First-principles data

Compound & Symmetry & Case & Theory & E(ε) − E(0) [meV per atom] & Applied uniaxial stress (σ > 0 for tension) [GPa] \\
\hline
MnFe14Co intermetallic & Cmmm & uniaxially strained by -0.5% along [100] & MEAM (force field) & 0.118 & -0.654 \\
Li6TaBiO8 (lithium tantalum bismuth oxide) & Fmm2 & uniaxially strained by -3% along [010] & PBEsol & 4.026 & -4.502 \\